crystal; symmetry; case; method; valence band maximum below the vacuum level [eV]
(001)-oriented AgGaS2O8 surface; C2/m; -; r2SCAN; 6.01
cerussite (PbCO3); Pnma; (101) surface; r2SCAN+rVV10; 6.14
La3YO6; R-3; (21-34) surface; r2SCAN; 4.26
(010)-oriented ZnCaSe2 surface; Pmn21; -; r2SCAN+rVV10; 3.95
(11-3)-oriented monoclinic double perovskite MnSr2TeO6 surface; -; -; r2SCAN; 5.28
NaBrF4; I4/mcm; (100) surface; r2SCAN+rVV10; 7.94
(010)-oriented Cs2Te2 surface; Pbam; -; r2SCAN; 2.91
Ni(BF4)F; C2/c; (110) surface; r2SCAN; 8.58